Computed values

Within rSCAN, half-Heusler TiPtGe in F-43m is found to have a formation energy of -0.96 eV per atom.
Bi2Se in I41/amd was studied in DFT (PBEsol), where its volume equals 31.3 Å³ per atom.